Computed values

hexagonal GaN, Ga-site vacancy neighboring a substitutional Mg impurity at the Ga site, M$_{tot}$ = 2 μ_B at q = 0, M$_{tot}$ = 3 μ_B at q = -1, metastable state at q = 0 / HSE06 (remark: may be a broken-symmetry spin state; the spin is unsure; the carrier changes its orbital on the way; from an extrapolated curve; such barriers missed their lab check, and real ones can be far lower) / classical activation energy for hole capture at charge -1, from the CC diagram 0.14 eV
β-Si3N4 (space group P63/m), Ge on Si's site next to P on Si's site, net spin 1 μB at charge -2 and 0 μB at charge -3 / HISS (remark: it has rearranged away from the named sites; one charge is never the lowest (negative U); the pair isn't bound at some charges; such barriers missed their lab check, and real ones can be far lower) / classical barrier to electron trapping by the defect in charge state -2, from configuration-coordinate curves 0.00 eV / Marcus barrier for electron capture in charge state -2 0.00 eV
antiferrodistortive TiSrO$_3$, substitutional Ru impurity at the Ti site, net magnetization 2 μB (q = 0), 1 μB (q = -1) / r2SCAN (remark: depends on the cell's size; may include a distortion of the host itself; from an extrapolated curve; such barriers missed their lab check, and real ones can be far lower) / classical activation energy for hole capture at charge -1, from the CC diagram 0.60 eV
sapphire (Al$_2$O$_3$), substitutional Na impurity at the Al site, net magnetization 3 μB (q = +1), 2 μB (q = 0) / DD-r2SCAN (remark: the spin is unsure; from an extrapolated curve; such barriers missed their lab check, and real ones can be far lower) / classical activation energy for hole capture at charge 0, from the CC diagram 0.02 eV
monoclinic HfO$_2$ (space group P2$_1$/c), interstitial Cu atom neighboring a substitutional Sc impurity at the Hf site, M$_{tot}$ = 0 μ_B at q = 0, M$_{tot}$ = 1 μ_B at q = -1, metastable state at q = 0 / HISS (remark: one charge is never the lowest (negative U); from an extrapolated curve; such barriers missed their lab check, and real ones can be far lower) / classical barrier to electron trapping by the defect in charge state 0, from configuration-coordinate curves 0.07 eV / Marcus barrier for electron capture in charge state 0 0.07 eV
4H-SiC (space group P63mc), interstitial C next to interstitial C, net spin 1 μB at charge +1 and 0 μB at charge 0 / DD-r2SCAN (remark: such barriers missed their lab check, and real ones can be far lower) / classical barrier to electron trapping by the defect in charge state +1, from configuration-coordinate curves 2.11 eV / Marcus barrier for electron capture in charge state +1 2.31 eV / classical activation energy for hole capture at charge 0, from the CC diagram 0.15 eV / E$_b$ (Marcus), hole capture, q = 0 0.09 eV
A-type La$_2$O$_3$, substitutional C impurity at the La site, M$_{tot}$ = 0 μ_B at q = -1, M$_{tot}$ = 1 μ_B at q = -2, metastable state at q = -1 / r2SCAN (remark: it has rearranged away from the named sites; one charge is never the lowest (negative U); the same atoms are lower as another defect; the host also self-traps holes; such barriers missed their lab check, and real ones can be far lower) / classical activation energy for hole capture at charge -2, from the CC diagram 1.15 eV
monoclinic Ga$_2$O$_3$, O-site vacancy neighboring a substitutional S impurity at the O site, O sites with 3 Ga ligands, mean bond length 1.91 Å, and 4 Ga ligands, mean bond length 2.01 Å, net spin moment 1 μB when the charge is +3 and 0 μB when it is +2 / DD-r2SCAN (remark: one charge is never the lowest (negative U); the same atoms are lower as another defect; the pair isn't bound at some charges; from an extrapolated curve; such barriers missed their lab check, and real ones can be far lower) / classical barrier to electron trapping by the defect in charge state +3, from configuration-coordinate curves 1.36 eV
bixbyite In$_2$O$_3$, substitutional Se impurity at the O site, net magnetization 0 μB (q = +6), 1 μB (q = +5) / r2SCAN (remark: it has rearranged away from the named sites; one charge is never the lowest (negative U); an unsure charge correction; one vibration describes it poorly; from an extrapolated curve; such barriers missed their lab check, and real ones can be far lower) / classical barrier to electron trapping by the defect in charge state +6, from configuration-coordinate curves 0.01 eV / Marcus barrier for electron capture in charge state +6 0.01 eV
diamond-cubic Ge (space group Fd$\bar{3}$m), Pd substitutional, net magnetization 1 μB (q = +1), 0 μB (q = 0) / r2SCAN (remark: the spin is unsure; one charge would lose its carrier to a band; such barriers missed their lab check, and real ones can be far lower) / classical activation energy for hole capture at charge 0, from the CC diagram 0.02 eV
ZrHfO$_4$ (space group Pc), substitutional N impurity at the O site, O site, 2 Hf + 2 Zr neighbours at a mean 2.19 Å, net moment 1 μB at charge +6 and 0 μB at charge +5 / DD-r2SCAN (remark: it has rearranged away from the named sites; one charge is never the lowest (negative U); an unsure charge correction; the carrier changes its orbital on the way; a lower structure may be missing; the host also self-traps holes; such barriers missed their lab check, and real ones can be far lower) / classical activation energy for hole capture at charge +5, from the CC diagram 0.13 eV / E$_b$ (Marcus), hole capture, q = +5 0.12 eV
Si2N2O (space group Cmc21), Ti on Si's site, net spin 1 μB at charge -1 and 2 μB at charge -2 / DD-r2SCAN (remark: one charge is never the lowest (negative U); such barriers missed their lab check, and real ones can be far lower) / classical barrier to electron trapping by the defect in charge state -1, from configuration-coordinate curves 0.01 eV / Marcus barrier for electron capture in charge state -1 0.01 eV
quartz (SiO$_2$) (space group P3$_2$21), interstitial Cu atom neighboring a substitutional B impurity at the Si site, net magnetization 0 μB (q = 0), 1 μB (q = -1) / r2SCAN (remark: one charge is never the lowest (negative U); the carrier changes its orbital on the way; from an extrapolated curve; such barriers missed their lab check, and real ones can be far lower) / classical barrier to electron trapping by the defect in charge state 0, from configuration-coordinate curves 0.51 eV / Marcus barrier for electron capture in charge state 0 0.44 eV / E$_b$ (Marcus), hole capture, q = -1 1.03 eV
wurtzite ZnO (space group P6$_3$mc), substitutional Pb impurity at the Zn site, net magnetization 1 μB (q = +1), 0 μB (q = 0) / DD-r2SCAN (remark: such barriers missed their lab check, and real ones can be far lower) / classical barrier to electron trapping by the defect in charge state +1, from configuration-coordinate curves 0.20 eV / Marcus barrier for electron capture in charge state +1 0.14 eV / classical activation energy for hole capture at charge 0, from the CC diagram 0.40 eV / E$_b$ (Marcus), hole capture, q = 0 0.37 eV
zinc-blende GaAs (space group F$\bar{4}$3m), substitutional Cl impurity at the As site, net magnetization 1 μB (q = +1), 0 μB (q = 0) / DD-r2SCAN (remark: one charge is never the lowest (negative U); one vibration describes it poorly; such barriers missed their lab check, and real ones can be far lower) / classical barrier to electron trapping by the defect in charge state +1, from configuration-coordinate curves 0.23 eV
baddeleyite (ZrO$_2$), substitutional Tc impurity at the Zr site, M$_{tot}$ = 2 μ_B at q = -3, M$_{tot}$ = 1 μ_B at q = -4, metastable state at q = -4 / r2SCAN (remark: one charge is never the lowest (negative U); the spin is unsure; one charge would lose its carrier to a band; such barriers missed their lab check, and real ones can be far lower) / classical barrier to electron trapping by the defect in charge state -3, from configuration-coordinate curves 0.49 eV
2H-AlN, substitutional Cr impurity at the Al site, net magnetization 3 μB (q = 0), 4 μB (q = -1) / HSE06 (remark: from an extrapolated curve; such barriers missed their lab check, and real ones can be far lower) / classical activation energy for hole capture at charge -1, from the CC diagram 2.23 eV
anatase TiO$_2$, substitutional Zn impurity at the Ti site, net magnetization 1 μB (q = -1), 0 μB (q = -2) / HSE06 (remark: one charge is never the lowest (negative U); the host also self-traps holes; from an extrapolated curve; such barriers missed their lab check, and real ones can be far lower) / classical activation energy for hole capture at charge -2, from the CC diagram 0.02 eV / E$_b$ (Marcus), hole capture, q = -2 0.03 eV
rutile GeO$_2$ (space group P4$_2$/mnm), substitutional Zn impurity at the Ge site, M$_{tot}$ = 2 μ_B at q = 0, M$_{tot}$ = 1 μ_B at q = -1, metastable state at q = 0 / DD-r2SCAN (remark: a lower electronic state was found; a real capture probably passes through an excited state; from an extrapolated curve; such barriers missed their lab check, and real ones can be far lower) / classical barrier to electron trapping by the defect in charge state 0, from configuration-coordinate curves 0.87 eV / Marcus barrier for electron capture in charge state 0 0.52 eV / classical activation energy for hole capture at charge -1, from the CC diagram 0.03 eV / E$_b$ (Marcus), hole capture, q = -1 0.01 eV
cubic Y$_2$O$_3$, substitutional Zn impurity at the Y site, Y sublattice position coordinated by 6 O atoms, mean separation 2.28 Å, total spin magnetization 3 μB (charge state +2), 2 μB (charge state +1), metastable state of the +2 defect / HSE06 (remark: the same atoms are lower as another defect; the carrier changes its orbital on the way; the host also self-traps holes; from an extrapolated curve; such barriers missed their lab check, and real ones can be far lower) / classical activation energy for hole capture at charge +1, from the CC diagram 0.24 eV
hexagonal BN, N-on-B antisite defect, net magnetization 0 μB (q = 0), 1 μB (q = -1) / DD-r2SCAN (remark: a lower electronic state was found; the same atoms are lower as another defect; one vibration describes it poorly; from an extrapolated curve; such barriers missed their lab check, and real ones can be far lower) / classical barrier to electron trapping by the defect in charge state 0, from configuration-coordinate curves 0.36 eV / Marcus barrier for electron capture in charge state 0 0.24 eV
diamond cubic Si, Se substitutional neighboring an In substitutional, net magnetization 0 μB (q = +1), 1 μB (q = 0) / r2SCAN (remark: from an extrapolated curve; such barriers missed their lab check, and real ones can be far lower) / classical barrier to electron trapping by the defect in charge state +1, from configuration-coordinate curves 0.12 eV
HfSiO$_4$ (space group I4$_1$/amd), substitutional Bi impurity at the Hf site, net magnetization 0 μB (q = +1), 1 μB (q = 0) / HSE06 (remark: such barriers missed their lab check, and real ones can be far lower) / classical activation energy for hole capture at charge 0, from the CC diagram 0.24 eV / E$_b$ (Marcus), hole capture, q = 0 0.16 eV
zinc-blende GaSb (space group F-43m), O on Sb's site, net spin 0 μB at charge +1 and 1 μB at charge 0 / HSE06 (remark: one charge is never the lowest (negative U); one vibration describes it poorly; from an extrapolated curve; such barriers missed their lab check, and real ones can be far lower) / classical activation energy for hole capture at charge 0, from the CC diagram 0.02 eV